Computed values

formula & symmetry & case & functional & remark & result \\
\hline
GaN & - & Cu_Ga defect, charge 0, spin 1, about Cs symmetry, nucleus: Ga with 4 N at 1.94 to 1.96 Å, 3.19 Å from the atom with the most spin, mean of 2 alike & HSE06 & - & ⁶⁹Ga quadrupolar coupling constant CQ 5.31 MHz; EFG asymmetry (Vxx − Vyy)/Vzz 0.70; net unpaired spin inside the atomic Voronoi polyhedron 0.001 electrons; spin-up minus spin-down s occupation in the atom's PAW sphere -0.002 electrons; net p-electron spin within the atom's projector augmented-wave sphere -0.002 electrons; d-orbital spin population in the atom's PAW sphere 0.004 electrons \\
aqueous conversion of [Zn(C2O4)(OH)(H2O)2]⁻ (distorted trigonal bipyramidal, singlet, ligand bound by 2 carboxyl O) to [Zn(C2O4)(OH)(H2O)]⁻ (tetrahedral, singlet, ligand bound by 2 carboxyl O) & - & balanced by liquid water; ligand, in any protonation state: oxalate & PBE0-D3(BJ)/SMD//B3LYP-D4 with no outer waters & not checked against measurements & standard Gibbs free energy change at 25 °C -6.0 kJ/mol \\
gaseous SiMe2(NHSiMe3) & - & name: dimethyl(trimethylsilylamido)silicon & ωB97M-V//ωB97X-D3(BJ) & - & Si 3p weight in the excess-electron MO of the relaxed anion 58 %; Si 3s weight in the excess-electron MO of the relaxed anion 20 %; H 1s weight in the excess-electron MO of the relaxed anion 9 %; C 2p weight in the excess-electron MO of the relaxed anion 6 %; √⟨r²⟩ of the excess-electron orbital at the anion's equilibrium structure 1.9 Å \\
Sn-doped Σ9 (221)[11̄0] symmetric tilt grain boundary in bcc Mo & - & one Mo atom replaced by solute per 0.89 nm² of GB, 2.7 Å from the boundary plane & r2SCAN & this method missed its lab check & energy of the segregated solute minus that of the solute on a substitutional site in bulk Mo -0.54 eV \\
a vacancy of Mo in free-standing monolayer MoS2 (2H) under 2% biaxial tension & - & - & dielectric-dependent range-separated hybrid r2SCAN & a charge is only barely stable; such values missed their lab check & ε(2-/1-) − Ev 2.18 eV; Ec − ε(2-/1-) 0.06 eV; position of the -1/-2 defect transition level relative to E_vac -4.32 eV \\
amorphous organosilica (SiCOH) with a quarter of its siloxane linkages replaced by Si-CH₂-Si (represented by Si₃₂C₁₆O₄₈H₃₂) & - & reaction Si-O + H2 → Si-H + H-O of one molecule with one Si-O bond, for one representative 1.63 Å Si–O bond, attacked Si coordinated by 4 O, leaving O by 2 Si, Si–O–Si angle 144° & r2SCAN+rVV10 & this method missed its lab check on reaction energies; the glass is a bond-switching model & ΔrG at 25 °C and gas partial pressures of 1 bar each 2.06 eV; ΔrG at 400 °C and gas partial pressures of 1 bar each 2.53 eV; ΔrG at 900 °C and gas partial pressures of 1 bar each 3.16 eV \\
polar Pca2₁ HfO₂ with cation-site fractions of 12.5% Sc and 12.5% Ta & - & cell and ions relaxed to zero stress, single Hf₂₄Sc₄Ta₄O₆₄ SQS cell & HSE06 & not checked against measurements & Hill average of the bulk modulus, KH 204 GPa; modulus of rigidity (Hill average) 114 GPa \\
Ir(CH3C(O)CHC(CH2)O) adsorbed on Al/Ir-terminated IrAl(110) & - & - & r2SCAN+rVV10//rev-vdW-DF2 & the same calculation in rev-vdW-DF2 missed its lab check & E_form using solid Ir and CH₄, H₂O and H₂ gases as references 6.33 eV \\
gas-phase dissociative ionization e⁻ + In(SiMe3)Cl2 → InCl2⁺ + SiMe3 + 2 e⁻ & - & - & PBE0-D3(BJ)//ωB97X-D3(BJ) & not checked against measurements & thermochemical onset at 0 K 10.90 eV \\
a-InZnO (In:Zn = 1:3) & - & O atom (of a hydroxyl; neighbours Zn at 2.03 Å (which has 4 O), Zn at 2.04 Å (4 O), Zn at 2.09 Å (4 O); H at 1.003 Å; 1.0 Å from the defect) at interstitial H (charge +1; as a hydroxyl; nearest metals Zn at 2.3 Å, Zn at 2.4 Å, Zn at 2.4 Å, Zn at 2.6 Å and Zn at 2.6 Å), 1 eV broadening, energies calibrated against the measured ZnO peak & r2SCAN with a full core hole & such values missed their lab check; a learned potential made the glass & O K-edge absorption onset at a cross section of 0.25 Mb 533.67 eV; spectral centroid Ec of the oxygen K-edge absorption in the range 528 to 548 eV 539.49 eV; energy position E_max of the only O K-edge XAS maximum 539.1 eV \\
4H-SiC & P63mc & Pt on Si's site, on the hexagonal site of Si, net spin 2 μB at charge 0 and 3 μB at charge -1 & DD-r2SCAN & the spin is unsure & ε(1-/0) − Ev 1.81 eV; Ec − ε(1-/0) 1.70 eV \\
reaction H2* → 2 H* on Ru(0001) precovered with 1.9 dmpd per nm² & - & 1.59 nm² cell, dmpd: 2,4-dimethylpentadienyl & optB88-vdW//rev-vdW-DF2 & the same calculation in rev-vdW-DF2 missed its lab check on clean surfaces' barriers; an adsorbed state may be short-lived & energy barrier for the surface reaction from the adsorbed initial state 0.01 eV \\